DFT results

compound  space group  functional  result
SnIrZr  F-43m  r2SCAN meta-GGA  mean Bader atomic volume of zirconium 14.7 Å³; mean Bader atomic volume of iridium 27.1 Å³; mean Bader atomic volume of tin 22.6 Å³
Pb3Mn3TeO14P2  P321  r2SCAN+U  mean Bader atomic volume of lead 23.9 Å³; mean Bader atomic volume of manganese 11.8 Å³; mean Bader atomic volume of phosphorus 2.9 Å³; mean Bader atomic volume of tellurium 8.4 Å³; mean Bader atomic volume of oxygen 15.4 Å³
Sn2In2La  Cmcm  r2SCAN meta-GGA  mean Bader atomic volume of lanthanum 23.7 Å³; mean Bader atomic volume of indium 26.0 Å³; mean Bader atomic volume of tin 30.5 Å³
V4O5F7  P1  r2SCAN+U  mean Bader atomic volume of vanadium 6.8 Å³; mean Bader atomic volume of oxygen 14.7 Å³; mean Bader atomic volume of fluorine 13.7 Å³
PtCuZn2  P4/mmm  r2SCAN meta-GGA  mean Bader atomic volume of platinum 19.2 Å³; mean Bader atomic volume of copper 11.9 Å³; mean Bader atomic volume of zinc 11.2 Å³
Ga5CoYb  P4/mmm  r2SCAN meta-GGA  mean Bader atomic volume of ytterbium 14.5 Å³; mean Bader atomic volume of cobalt 14.0 Å³; mean Bader atomic volume of gallium 17.5 Å³
ZnCuSc2  P4/mmm  r2SCAN meta-GGA  mean Bader atomic volume of scandium 11.9 Å³; mean Bader atomic volume of copper 23.5 Å³; mean Bader atomic volume of zinc 23.6 Å³
Ba2SrSb2  P4/mbm  r2SCAN+rVV10  mean Bader atomic volume of barium 30.3 Å³; mean Bader atomic volume of strontium 27.7 Å³; mean Bader atomic volume of antimony 55.4 Å³
In2Cu2SiS6  Cc  r2SCAN meta-GGA  mean Bader atomic volume of copper 14.2 Å³; mean Bader atomic volume of indium 17.9 Å³; mean Bader atomic volume of silicon 5.2 Å³; mean Bader atomic volume of sulfur 26.5 Å³
VCrMnGa  F-43m  r2SCAN meta-GGA  mean Bader atomic volume of vanadium 11.3 Å³; mean Bader atomic volume of chromium 12.4 Å³; mean Bader atomic volume of manganese 13.5 Å³; mean Bader atomic volume of gallium 14.8 Å³
Ce2InBr8  C2/m  r2SCAN+U  mean Bader atomic volume of cerium 21.4 Å³; mean Bader atomic volume of indium 20.6 Å³; mean Bader atomic volume of bromine 39.0 Å³
Ta3Se2  Aem2  r2SCAN+rVV10  mean Bader atomic volume of tantalum 17.0 Å³; mean Bader atomic volume of selenium 24.0 Å³
Sb4Te2S  R-3m  r2SCAN+rVV10  mean Bader atomic volume of antimony 28.6 Å³; mean Bader atomic volume of tellurium 37.0 Å³; mean Bader atomic volume of sulfur 24.5 Å³
Sn2PdLa8  C2/m  r2SCAN meta-GGA  mean Bader atomic volume of lanthanum 30.4 Å³; mean Bader atomic volume of palladium 34.0 Å³; mean Bader atomic volume of tin 41.1 Å³
Al8Cu4Dy  I4/mmm  r2SCAN meta-GGA  mean Bader atomic volume of dysprosium 16.9 Å³; mean Bader atomic volume of copper 18.4 Å³; mean Bader atomic volume of aluminum 12.9 Å³
BiInMg14  P-6m2  r2SCAN meta-GGA  mean Bader atomic volume of magnesium 13.9 Å³; mean Bader atomic volume of indium 54.1 Å³; mean Bader atomic volume of bismuth 52.5 Å³
AuPt3Fe2  P4/mmm  r2SCAN meta-GGA  mean Bader atomic volume of iron 9.8 Å³; mean Bader atomic volume of platinum 17.5 Å³; mean Bader atomic volume of gold 16.6 Å³
CaY3Al2  Pmma  r2SCAN meta-GGA  mean Bader atomic volume of calcium 16.0 Å³; mean Bader atomic volume of yttrium 20.5 Å³; mean Bader atomic volume of aluminum 42.3 Å³
YbH2  P63/mmc  r2SCAN meta-GGA  mean Bader atomic volume of ytterbium 15.3 Å³; mean Bader atomic volume of hydrogen 8.0 Å³
AlGa2V  I-4m2  r2SCAN meta-GGA  mean Bader atomic volume of vanadium 12.2 Å³; mean Bader atomic volume of gallium 17.5 Å³; mean Bader atomic volume of aluminum 10.1 Å³
SrMo3O14P2  P21/m  r2SCAN+U  mean Bader atomic volume of strontium 17.2 Å³; mean Bader atomic volume of molybdenum 10.0 Å³; mean Bader atomic volume of phosphorus 2.7 Å³; mean Bader atomic volume of oxygen 15.2 Å³
IrV2Ti2  I4/mmm  r2SCAN meta-GGA  mean Bader atomic volume of titanium 10.4 Å³; mean Bader atomic volume of vanadium 14.8 Å³; mean Bader atomic volume of iridium 22.6 Å³
LaCuAl11  C2/m  r2SCAN meta-GGA  mean Bader atomic volume of lanthanum 22.4 Å³; mean Bader atomic volume of copper 19.5 Å³; mean Bader atomic volume of aluminum 16.6 Å³
Rh12Y2P7  P-3  r2SCAN meta-GGA  mean Bader atomic volume of yttrium 13.7 Å³; mean Bader atomic volume of rhodium 15.2 Å³; mean Bader atomic volume of phosphorus 13.2 Å³